According to r²SCAN+SOC, tetragonal Cu2RbCsF6 [I422] has a volume per atom of 15.3 Å³ per atom.

According to r2SCAN, orthorhombic PdZr2Si2 [Immm] (pressure: 1.5 GPa) has a volume per atom of 16.8 Å³ per atom.

At the SevenNet-0 (machine-learned potential) level, Pb2MgZnTe4 [Pmmm] shows a volume per atom of 30.5 Å³ per atom.

At the PBEsol level, monoclinic Bi5SnHg2 [Cm] shows a volume per atom of 28.8 Å³ per atom.

At the SOGGA11 level, Cu4PtAl5 [P4/mmm] shows a volume per atom of 14.2 Å³ per atom.

According to r2SCAN, triclinic Pb2Zn2SbPAs2 [P1] has a volume per atom of 27.4 Å³ per atom.

According to r2SCAN, Ba2SrHf3O9 [P4/mmm] has a volume per atom of 14.2 Å³ per atom.

At the HSE03 level, Y2W [I4/mmm] (at 2 GPa) shows a volume per atom of 25.6 Å³ per atom.